Calculated properties

amorphous Al2O3 with 7.2 OH per nm², tricarbonyl(cycloheptatriene)molybdenum adsorbed on a full inhibitor layer of aniline (bound by aniline + OH* → C6H6N* + H2O; 4.5 per nm²), less one molecule per cell,, 1.11 nm² cell; transition-state theory on optB88-vdW//r²SCAN+rVV10 (remark: not checked against measurements; one patch of a glass that a learned potential made; the slab has a lower form; with estimated vibrations); Arrhenius activation energy of molecular desorption (250 °C): 0.74 eV; log10 of the rate constant of molecular desorption in s⁻¹ (150 °C): 9.1; log10 of the rate constant of molecular desorption in s⁻¹ (250 °C): 10.8; log10 of the rate constant of molecular desorption in s⁻¹ (350 °C): 11.9
m-hafnium oxide, F in an interstitial position, net spin moment: 1 μB for charge 0, 0 μB for charge -1, metastable defect configuration for charge 0; HSE (remark: the host also self-traps holes; from an extrapolated curve; such barriers missed their lab check, and real ones can be far lower); classical capture barrier from the configuration-coordinate curves (hole capture at charge -1): 0.01 eV; Marcus capture barrier (hole capture at charge -1): 0.02 eV
wurtzite ZnO with Mg on 50% of the cation sites, with the dopants filling adjacent basal planes in turn, stress-free, Zn24Mg24O48 cell, single domain; r²SCAN+rVV10 (remark: this method missed its lab check); piezoelectric constant d33: 17.8 pm/V; piezoelectric constant d31: -7.7 pm/V; piezoelectric constant d15: -10.1 pm/V; piezoelectric constant d33,f of a clamped film (along c): 8.75 pm/V
AgPt₅P (P4/mmm), DFT-r2SCAN optimised crystal structure; GGA-PBEsol (remark: the lattice has imaginary phonons at 295 K in one or more functionals); ballistic conductance per area (across the (001) plane): 0.810 ×10¹⁵ S/m²; ballistic conductance per area (across the (100) plane): 0.855 ×10¹⁵ S/m²; ballistic conductance per area (across the (110) plane): 0.848 ×10¹⁵ S/m²; ballistic conductance per area (across the (101) plane): 0.858 ×10¹⁵ S/m²; ballistic conductance per area (across the (111) plane): 0.840 ×10¹⁵ S/m²
BiCu (Pmma), r2SCAN-relaxed structure, b < a < c; r²SCAN + SOC + Boltzmann transport with a constant mean free path (remark: the same calculation in r2SCAN missed its lab check; without dispersion, so weakly bound layers or chains may lie too far apart; so anisotropic that a polycrystal's value can lie far from the mean); ordinary weak-field Hall coefficient at 295 K (negative if electron-like) (field along a): 2.12 ×10⁻¹⁰ m³/C; ordinary weak-field Hall coefficient at 295 K (negative if electron-like) (field along b): -10.9 ×10⁻¹⁰ m³/C; ordinary weak-field Hall coefficient at 295 K (negative if electron-like) (field along c): -1.05 ×10⁻¹⁰ m³/C; ordinary weak-field Hall coefficient at 295 K (negative if electron-like) (averaged over directions): -3.28 ×10⁻¹⁰ m³/C
amorphous InGaZnO4, O atom (bonded to 1 In, 2 Ga and 1 Zn; 2.44 Å from the defect) at interstitial H (charge -1; as a hydroxyl; nearest metals Ga at 2.3 Å, Ga at 2.4 Å, Zn at 2.4 Å, In at 2.6 Å and Zn at 2.7 Å); LAK on r²SCAN geometries (remark: such values missed their lab check; a learned potential made the glass; it may ionize in a larger cell; metals trap two of the electrons, and in HSE06 such forms are almost never as stable as charge +1; includes a lasting rearrangement of the glass); quadrupole coupling C_Q of ¹⁷O: -1.80 MHz
MgAg2In (Fm-3m); r²SCAN + SOC (remark: not checked against measurements; the lattice has imaginary phonons at 295 K in one or more functionals); electron-phonon coupling constant λ: 0.324; transport electron-phonon coupling constant λ_tr: 0.334; logarithmic average phonon energy ω_log: 7.68 meV
amorphous SiO₂ with 4.1 OH groups/nm², C atom (in C8H20HfN2; bonded to 3 H and C; one of 4 alike) of the adsorbed product of the step O-H* + O-Hf(NEt2)3* → (O)2Hf(NEt2)2* + HNEt2 (earlier: Hf(NEt2)4 binds at O-H and loses NEt2 as HNEt2), coverage = 0.69/nm2; PBEsol ΔSCF on r²SCAN+rVV10 geometries (remark: not checked against measurements; one small patch, and a learned potential made the glass; the surface is metastable, as it has a lower form; the product may have lower forms); core-level C 1s binding-energy shift (relative to C bonded to 3 H and C in gaseous Hf(NEt2)4): -0.37 eV